First-principles data

supported Sn_5 cluster on 1L SnS2 (1T polytype), most stable structure located, not reacted with the substrate
functional: rev-vdW-DF2
remark: the same calculation in r2SCAN+rVV10 missed its lab check; the program warned about an electronic state
binding energy per atom against free atoms (positive if bound): 2.89 eV

supported Sb_5 cluster on 1L PtSe2 (1T polytype), most stable structure located, not reacted with the substrate
functional: PBEsol
remark: the same calculation in r2SCAN+rVV10 missed its lab check
binding energy per atom against free atoms (positive if bound): 2.64 eV
energy to split into adsorbed clusters of 3 and 2 atoms: 1.99 eV

a 5-atom Bi cluster on a free monolayer of MoS2, with one top S in 16 missing, lowest form found, unreacted with the surface
functional: r2SCAN+rVV10
remark: this method missed its lab check
binding energy per atom against free atoms (positive if bound): 2.33 eV

a 2-atom Nb cluster on Cu(100), lowest form found, unreacted with the surface
functional: PBEsol
remark: the same calculation in r2SCAN+rVV10 missed its lab check; the program warned about an electronic state
binding energy per atom against free atoms (positive if bound): 5.76 eV